DFT results

crystal	space group	functional	result
GaO3V	R-3	r²SCAN+rVV10	D_calc 5.71 g/cm³; E_compound − E_competing phases 30 meV/atom; crystal binding energy relative to isolated atoms 5.70 eV/atom
BeCr2O7	I-4	r²SCAN+U	net spin moment 0.00 μB per atom
Cu2HgHfTe4	P-42m	HSEsol	calculated minimum direct band gap 1.56 eV; calculated electronic band gap Eg with SOC included 1.41 eV; D_calc 7.30 g/cm³; E_compound − E_competing phases 30 meV/atom
Li2Ca2Cu3As3	P63/mmc	r²SCAN+rVV10	heat of formation -0.81 eV/atom